Simulation summary

We ran rVV10 on Mg incorporated on the Hf sublattice (MgHf) in HfS3 (hafnium trisulfide) (P2_1/m) (dopant: Mg, 12.5%) (remark: doubtful: the cells may be in different spin or electronic states, so their differences needn't come from the stated change) and found that its cell spin magnetic moment is 2 Bohr magnetons and its highest spin magnetic moment among all atomic sites is 0.254 Bohr magnetons.

We ran DFT (r2SCAN) on the (10-10) YSc2S3 surface (P-3m1) (12.9 Å thin film) and found that its electronic DOS in a window of about ±0.2 eV centered on the Fermi energy is 0.521 states/eV per atom.